{"compound": "orthorhombic La3Ni4In4 intermetallic", "space_group": "Immm", "method": "r2SCAN meta-GGA", "In 5s PDOS per atom integrated over occupied states": 1.1, "band center ε_5s − E_F of occupied In states [eV]": -5.86, "In 5p PDOS per atom integrated over occupied states": 2.2, "band center ε_5p − E_F of occupied In states [eV]": -2.68}
{"compound": "TiSnTe3", "space_group": "Pnma", "method": "r2SCAN+rVV10", "Ti 3d PDOS per atom integrated over occupied states": 2.7, "band center ε_3d − E_F of occupied Ti states [eV]": -2.50, "Sn 5s PDOS per atom integrated over occupied states": 1.8, "band center ε_5s − E_F of occupied Sn states [eV]": -6.30, "Sn 5p PDOS per atom integrated over occupied states": 2.0, "Te 5s PDOS per atom integrated over occupied states": 1.8}
{"compound": "tetragonal Ag5PO4Te", "space_group": "P4/nmm", "method": "r2SCAN meta-GGA", "Ag 4d PDOS per atom integrated over occupied states": 9.9, "occupied Ag 4d band center relative to the valence band maximum [eV]": -3.48, "P 3p PDOS per atom integrated over occupied states": 1.1, "occupied P 3p band center relative to the valence band maximum [eV]": -6.63, "O 2p PDOS per atom integrated over occupied states": 5.1, "occupied O 2p band center relative to the valence band maximum [eV]": -4.42}
{"compound": "C6H6N4Ni", "space_group": "Pbcn", "method": "r2SCAN+rVV10", "H 1s PDOS per atom integrated over occupied states": 0.7, "occupied H 1s band center relative to the valence band maximum [eV]": -7.18}